DFT results

Task: estimate the r2SCAN meta-GGA result for an added fluorine atom in amorphous Hf41Si11N48 (in one cell, at the highest saddle of the easiest endless path, with nearby atoms Hf 2.12, Hf 2.12, Hf 2.20, N 2.40 Å away) (remark: a learned potential made the glass).
Answer: Bader charge QB of fluorine -0.80 e, F partial volume (approx.) 10.0 Å3 and largest displacement magnitude among host atoms (on N) 0.97 angstrom

Task: estimate the r²SCAN on r²SCAN+rVV10 geometries result for an F atom (bonded to Ge of the surface; one of 2 alike) of reacted F2 (split into 2 × F (on Ge)) on OH- and H-passivated Ge(100)-2×1 (one of each per dimer, OH lining one side of the row and H the other) (coverage 0.78 per nm²) (remark: other products may be lower).
Answer: Bader charge on F in the ground state -0.71 e, net Bader charge of the core-ionized fluorine atom, core-hole charge included 0.01 e, Bader electrons gained by the adsorbate upon core-hole creation (overestimates the charge transfer) 0.30 and range (max − min) of F 1s shifts over like atoms in the initial-state approximation 0.30 eV

Task: estimate the r2SCAN meta-GGA result for F diffusing interstitially in MoSi2 (moly disilicide) (No. 139) (at the highest saddle for diffusion within the (001) plane, F next to 2 Si and 1 Mo).
Answer: QTAIM atomic charge q(F) -1.04 e and V_Bader(F) 8.0 Å3

Q: What does r²SCAN on r²SCAN+rVV10 geometries give for an F atom (bonded to Mo, and to La of the surface; accepting 2 H bonds from O) of intact adsorbed MoF6 on hydroxylated hexagonal La2O3(0001) with a surface OH concentration of 10.0 × 10¹⁴ cm⁻² (coverage 0.83 per nm²) (remark: one of several forms of this termination; the surface is metastable, as it has a lower form; a bond of the surface opens; a little less sure, as it converged slowly)?
A: The net Bader charge of the core-ionized fluorine atom, core-hole charge included is -0.02 e and the Bader electrons gained by the adsorbate upon core-hole creation (overestimates the charge transfer) is 0.20.

Q: What does r2SCAN meta-GGA give for an extra F atom in amorphous Ru50Ta50 (in one cell, at the most stable site, with nearby atoms Ta 2.09, Ta 2.14, Ta 2.19 Å away) (remark: a learned potential made the glass)?
A: The Bader charge QB of fluorine is -0.84 e, the F partial volume (approx.) is 11.0 Å3 and the largest displacement magnitude among host atoms (on Ta) is 0.73 angstrom.

Task: estimate the r²SCAN on r²SCAN+rVV10 geometries result for an F atom (in F5W; bonded to W; one of 3 alike) of reacted WF6 (split into F5W (on Al and O) and F (on Al)) on clean amorphous Al2O3 (coverage 0.90 per nm²) (remark: one small patch, and a learned potential made the glass; other products may be lower).
Answer: Bader charge on F in the ground state -0.56 e and range (max − min) of F 1s shifts over like atoms in the initial-state approximation 0.28 eV

Task: estimate the r²SCAN on r²SCAN+rVV10 geometries result for an F atom (in a molecule with no bond to the surface; bonded to Cl) of intact adsorbed ClF3 on OH- and H-passivated Si(100)-2×1 (one of each per dimer, OH lining one side of the row and H the other) (coverage 0.85 per nm²) (remark: the surface is metastable, as it has a lower form; at best metastable, as a reacted form is lower; less sure, as electrons probably drifted into a level that the hole pulls down; a charge-transfer final state, so the main line may lie higher).
Answer: net Bader charge of the core-ionized fluorine atom, core-hole charge included 0.09 e and Bader electrons gained by the adsorbate upon core-hole creation (overestimates the charge transfer) 0.76

Q: What does r²SCAN on r²SCAN+rVV10 geometries give for an F atom (in C5H4F3O2, which has no bond to the surface; bonded to C; one of 3 alike) of reacted trifluoroacetylacetone (enol) (split into C5H4F3O2 (with no bond to the surface) and H (on N)) on β-Si3N4 (0001) with surface densities of 6.0 nm⁻² for NH2 and 6.0 nm⁻² for NH (coverage 0.67 per nm²) (remark: other products may be lower)?
A: The Bader charge on F in the ground state is -0.68 e, the net Bader charge of the core-ionized fluorine atom, core-hole charge included is 0.05 e, the Bader electrons gained by the adsorbate upon core-hole creation (overestimates the charge transfer) is 0.05 and the range (max − min) of F 1s shifts over like atoms in the initial-state approximation is 0.06 eV.

Q: What does r²SCAN on r²SCAN+rVV10 geometries give for a surface F atom (bonded to Hf; 1.8 Å below the adsorbate-free surface's top heavy atom) beside intact adsorbed H2S on F/a-HfO2 at 6.7 F atoms nm⁻² (coverage 0.84 per nm²) (remark: one small patch, and a learned potential made the glass; the surface is metastable, as it has a lower form)?
A: The Bader charge on F in the ground state is -0.75 e and the net Bader charge of the core-ionized fluorine atom, core-hole charge included is 0.01 e.

Q: What does r²SCAN on r²SCAN+rVV10 geometries give for an F atom (in F5W; bonded to W; F-W 1.89 Å; one of 4 alike) of the adsorbed product of the step WF6 → WF5* + F* on bare Pd(111) (coverage 0.95 per nm²) (remark: the product may have lower forms)?
A: The Bader charge on F in the ground state is -0.62 e, the net Bader charge of the core-ionized fluorine atom, core-hole charge included is 0.00 e, the Bader electrons gained by the adsorbate upon core-hole creation (overestimates the charge transfer) is 0.64 and the range (max − min) of F 1s shifts over like atoms in the initial-state approximation is 0.08 eV.

Task: estimate the r²SCAN on r²SCAN+rVV10 geometries result for an F atom (bonded to Mo; F-Mo 1.86 Å) of intact adsorbed MoF6 on clean β-Ga2O3(010) slab (coverage 0.73 per nm²) (remark: the surface is metastable, as it has a lower form; partly dissociated, with a bond stretched by over 18%; at best metastable, as a reacted form is lower; a bond of the surface opens).
Answer: Bader charge on F in the ground state -0.56 e

Q: What does r²SCAN on r²SCAN+rVV10 geometries give for a surface F atom (bonded to Al, and to Mo of the adsorbate; 0.1 Å below the adsorbate-free surface's top heavy atom) beside intact adsorbed MoO2Cl2 on (0001) surface of AlN with three fluorine atoms for every four outermost aluminum atoms (coverage 1.00 per nm²) (remark: the slab has an unscreened polarization field; a bond of the surface opens)?
A: The Bader charge on F in the ground state is -0.83 e and the net Bader charge of the core-ionized fluorine atom, core-hole charge included is -0.05 e.

Q: What does r²SCAN on r²SCAN+rVV10 geometries give for an F atom (in ClF2; bonded to Cl; F-Cl 1.64 Å) of reacted ClF3 (split into ClF2 (on O) and F (on Ti)) on bare anatase TiO2(101) (coverage 0.86 per nm²) (remark: other products may be lower)?
A: The Bader charge on F in the ground state is -0.41 e.

Task: estimate the r²SCAN on r²SCAN+rVV10 geometries result for an F atom (bonded to B, and to Ga of the surface) of intact adsorbed BF3 on GaN(10-10) (clean surface) (coverage 1.01 per nm²) (remark: partly dissociated, with a bond stretched by over 18%).
Answer: Bader charge on F in the ground state -0.81 e, net Bader charge of the core-ionized fluorine atom, core-hole charge included -0.04 e and Bader electrons gained by the adsorbate upon core-hole creation (overestimates the charge transfer) 0.20

Task: estimate the r2SCAN meta-GGA result for F at a vacancy trap on the Ti sublattice of TiC (titanium(IV) carbide) (No. 225) (F next to 5 Ti and 2 C, host C displaced off the lattice sites).
Answer: QTAIM atomic charge q(F) -0.84 e and V_Bader(F) 9.8 Å3

Task: estimate the r²SCAN on r²SCAN+rVV10 geometries result for an F atom (in C4F6; bonded to C; F-C 1.31 Å; one of 3 alike) of reacted hexafluorobutadiene (inserted into a surface Ge-Si bond) on Si0.5Ge0.5(100) slab with one Si-bound OH and one Ge-bound H per dimer, alternating between the two sides of the row (coverage 0.82 per nm²) (remark: one random arrangement of the alloy; other products may be lower).
Answer: Bader charge on F in the ground state -0.65 e and range (max − min) of F 1s shifts over like atoms in the initial-state approximation 0.47 eV